HSE06 with spin–orbit coupling gives the Ga₀.₃₇₅Al₀.₆₂₅N/In₀.₁₂₅Al₀.₆₂₅Ga₀.₂₅N interface on AlN(0001) a ΔEc (In0.125Al0.625Ga0.25N relative to Ga0.375Al0.625N) of -0.505 eV, a calculated bandgap of Ga0.375Al0.625N of 4.69 eV and a calculated bandgap of In₀.₁₂₅Al₀.₆₂₅Ga₀.₂₅N of 3.87 eV.
a dielectric-dependent hybrid with spin–orbit coupling predicts that the Bi₀.₅Y₀.₅ScO₃/Sr₀.₅Pb₀.₅Hf₀.₅Ti₀.₅O₃ interface on SrTiO₃(001) (remark: this method failed a lab check: barrier for electrons) has a ΔEc (Sr0.5Pb0.5Hf0.5Ti0.5O3 relative to Bi0.5Y0.5ScO3) of -1.08 eV.
DFT (PBEsol) predicts that LiTa6C6F2 (P-4m2) has a formation energy per atom of -1.12 eV per atom.
r2SCAN+rVV10 predicts that P41212 Ti5Si4(001) on Fm-3m MgO(100) has a closest atomic contact across the interface of 1.97 angstrom and a potential step due to the interface dipole of 1.35 eV.
HSE06 with spin–orbit coupling gives the In₀.₅₆₂₅Al₀.₁₈₇₅Ga₀.₂₅As/GaSb₀.₁₂₅As₀.₈₇₅ interface on InP(001) a ΔEc (GaSb0.125As0.875 relative to In0.5625Al0.1875Ga0.25As) of 0.0310 eV, a ΔEv (In0.5625Al0.1875Ga0.25As relative to GaSb0.125As0.875) of -0.344 eV, a calculated bandgap of In₀.₅₆₂₅Al₀.₁₈₇₅Ga₀.₂₅As of 0.882 eV and a calculated bandgap of GaSb0.125As0.875 of 0.569 eV.
r2SCAN+rVV10 predicts that AgBr(110) deposited on Y₃Al₅O₁₂(110) has a closest atomic contact across the interface of 2.16 angstrom.
r2SCAN+rVV10 predicts that CdCl₂(0001) deposited on TiS₂(0001) has an interfacial work of separation of 0.207 J/m^2, a closest atomic contact across the interface of 3.44 angstrom and a potential step due to the interface dipole of -0.171 eV.
r2SCAN+rVV10 predicts that Hf6CuSn2 (P-62m) has a magnetization M of 0.00 Bohr magnetons per atom.
r2SCAN+rVV10 with HSE06 band edges gives SrSe(100) on top of YNiSb(100) a ΔEv (SrSe relative to YNiSb) of -2.57 eV and a ΔEc (SrSe relative to YNiSb) of -0.0358 eV.
r2SCAN+rVV10 gives I41/amd MoB(001) on Fm-3m SrS(100) a closest atomic contact across the interface of 2.71 angstrom and a potential step due to the interface dipole of 1.96 eV.
HSE06 with spin–orbit coupling gives the InAs/GaSb₀.₉₃₇₅As₀.₀₆₂₅ interface on InAs(110) a ΔEc (GaSb0.9375As0.0625 relative to InAs) of 0.827 eV, a ΔEv (InAs relative to GaSb0.9375As0.0625) of -0.583 eV, a calculated bandgap of InAs of 0.300 eV and a calculated bandgap of GaSb0.9375As0.0625 of 0.544 eV.
r2SCAN+rVV10 gives Fm-3m CaS(100) on R-3m Ba3V2O8(01-12) an interfacial work of separation of 0.656 J/m^2, a closest atomic contact across the interface of 2.38 angstrom and a potential step due to the interface dipole of 1.03 eV.